With mBEEF, we obtain for a neutral C vacancy (V_C) (site 2 of 2) in Hf₈C₃N₃S₂ [#164] (supercell of 48 atoms) an electronic DOS in a window of about ±0.4 eV centered on the Fermi energy of 0.268 states/eV per atom. Calculations on AgPd11Cu4B2 [P4/mmm] (middle pair) with HSE06 yield an electronic DOS in a window of about ±0.4 eV centered on the Fermi energy of 0.273 states/eV per atom. With LDA, we obtain for a neutral H interstitial (Hᵢ) in AlCu₂Ti₃ [#123] (supercell of 24 atoms) an electronic DOS in a window of about ±0.4 eV centered on the Fermi energy of 1.001 states/eV per atom. Calculations on Y substituting for Ba in BaCu3O4 [Cmmm] (1 in 4) with PBEsol (remark: doubtful: the moment doesn't fit the electron count, so bands are partly filled on this k-mesh) yield an electronic DOS in a window of about ±0.4 eV centered on the Fermi energy of 0.337 states/eV per atom, a spin polarization near the Fermi level of 0.65 %, a total magnetic moment per cell of 1.772 Bohr magnetons and a maximum spin magnetic moment on a single atom of 0.227 Bohr magnetons. With GFN1-xTB (tight binding), we obtain for Ge5Si2C9 [Pm] an electronic DOS in a window of about ±0.4 eV centered on the Fermi energy of 0.217 states/eV per atom. Calculations on an As-on-Si substitution (As_Si) in AlLa₂Si [#26] (substituted fraction x = 1/8) with GAM yield an electronic DOS in a window of about ±0.4 eV centered on the Fermi energy of 1.052 states/eV per atom. Calculations on 1T-niobium(IV) sulfide with GFN1-xTB (tight binding) yield an electronic DOS in a window of about ±0.4 eV centered on the Fermi energy of 0.935 states/eV per atom. With LDA, we obtain for MoTiS₂Se₂ [#6] an electronic DOS in a window of about ±0.4 eV centered on the Fermi energy of 0.268 states/eV per atom.